Computed values

amorphous Si3N4 with 4.3 NH2 and 4.3 NH per nm², reaction N-H* + Hf(NEtMe)4 → N-Hf(NEtMe)3* + HNEtMe (Hf(NEtMe)4 = tetrakis(ethylmethylamido)hafnium) at a full inhibitor layer of acetylacetone (enol) (bound by Hacac + NH2* → C5H7O2* + NH3; 3.4 per nm²), 1.16 nm² cell, gas at 10 Pa by transition-state theory on rev-vdW-DF2//r2SCAN+rVV10 (remark: not checked against measurements; from a constrained structure, not a true saddle; its edge-sharing tetrahedra may be unusually reactive; one patch of a glass that a learned potential made; the final products' energy is unknown; the slab has a lower form; with estimated vibrations) => log10 of the net rate per site in s⁻¹, ignoring competing reactions (150 °C) -89.8, log10 of the net rate per site in s⁻¹, ignoring competing reactions (250 °C) -73.6, log10 of the net rate per site in s⁻¹, ignoring competing reactions (350 °C) -62.6
clean ruthenium (0001) surface, reaction MoCl5 → MoCl4* + Cl* at a full inhibitor layer of (dimethylamino)trimethylsilane (bound by SiMe3(NMe2) → SiC5H14N* + ½ H2; 1.9 per nm²), less one molecule per cell,, 1.57 nm² supercell, gas pressure 10 Pa by transition-state theory on rev-vdW-DF2//r2SCAN+rVV10 (remark: not checked against measurements; its electronic state is in doubt; other bonds change too; the product can fall back, so it assumes a further step that takes 1 s; with estimated vibrations) => log10 of the net rate per site in s⁻¹, ignoring competing reactions (250 °C) 1.9, log10 of the net rate per site in s⁻¹, ignoring competing reactions (400 °C) 1.6, log10 of the net rate per site in s⁻¹, ignoring competing reactions (550 °C) 1.4
amorphous Al<sub>2</sub>O<sub>3</sub> surface bearing 7.2 OH groups per nm², reaction [C5H7O2]* + Mo(NMe2)4 → NMe2* + [C5H7O2]Mo(NMe2)3* (Mo(NMe2)4 = tetrakis(dimethylamido)molybdenum) at a full inhibitor layer of acetylacetone (enol) (bound by Hacac + OH* → C5H7O2* + H2O; 3.6 per nm²), less one molecule per cell,, 1.11 nm² supercell, gas pressure 10 Pa by transition-state theory on r2SCAN+rVV10 (remark: not checked against measurements; a higher saddle may lie on the way; an unconfirmed saddle; one patch of a glass that a learned potential made; the product can fall back, so it assumes a further step that takes 1 s; the slab has a lower form; with estimated vibrations) => log10 of the net rate per site in s⁻¹, ignoring competing reactions (150 °C) -28.8, log10 of the net rate per site in s⁻¹, ignoring competing reactions (250 °C) -25.4, log10 of the net rate per site in s⁻¹, ignoring competing reactions (350 °C) -24.3
amorphous SiO<sub>2</sub> surface bearing 4.1 OH groups per nm², reaction Ru(C6H6)(chd) → Ru(C6H6)* + chd (Ru(C6H6)(chd) = (benzene)(1,3-cyclohexadiene)ruthenium) at a full inhibitor layer of bis(dimethylamino)dimethylsilane (bound by SiMe2(NMe2)2 + H* → SiC4H12N* + C2H7N; 2.1 per nm²), less one molecule per cell,, 1.45 nm² supercell, gas pressure 10 Pa by transition-state theory on rev-vdW-DF2//r2SCAN+rVV10 (remark: not checked against measurements; from a constrained structure, not a true saddle; one patch of a glass that a learned potential made; other bonds change too; the constraint may raise the top; the reference layer relaxed to a lower form; the slab has a lower form; the true top may be higher; with estimated vibrations) => log10 of the net rate per site in s⁻¹, ignoring competing reactions (150 °C) -36.8, log10 of the net rate per site in s⁻¹, ignoring competing reactions (250 °C) -30.0, log10 of the net rate per site in s⁻¹, ignoring competing reactions (350 °C) -25.4
amorphous HfO<sub>2</sub> surface bearing 6.7 OH groups per nm², reaction HfCpCl3 → Hf(C5H5)Cl2* + Cl* (HfCpCl3 = trichloro(cyclopentadienyl)hafnium), 1.19 nm² supercell, gas pressure 10 Pa by transition-state theory on ωB97M-V//r2SCAN+rVV10 (remark: r2SCAN+rVV10 missed its lab check on sticking probabilities; one patch of a glass that a learned potential made; the product can fall back, so it assumes a further step that takes 1 s) => log10 of the net rate per site in s⁻¹, ignoring competing reactions (150 °C) -3.8, log10 of the net rate per site in s⁻¹, ignoring competing reactions (250 °C) -3.1, log10 of the net rate per site in s⁻¹, ignoring competing reactions (350 °C) -2.7, log10 of the net rate per site in s⁻¹, ignoring competing reactions (450 °C) -2.4
clean tungsten (110) surface, reaction Mo(C6H6)2 → C12H11Mo* + H* (by C-H scission), 1.13 nm² supercell, gas pressure 10 Pa by transition-state theory on rev-vdW-DF2//r2SCAN+rVV10 (remark: this method missed its lab check on sticking probabilities; a structure isn't fully relaxed; assumes that the H is carried off; crowded by its periodic images; the adsorbed molecule has a nearly broken bond) => log10 of the net rate per site in s⁻¹, ignoring competing reactions (150 °C) -0.2, log10 of the net rate per site in s⁻¹, ignoring competing reactions (250 °C) 2.7, log10 of the net rate per site in s⁻¹, ignoring competing reactions (350 °C) 4.0, log10 of the net rate per site in s⁻¹, ignoring competing reactions (450 °C) 4.1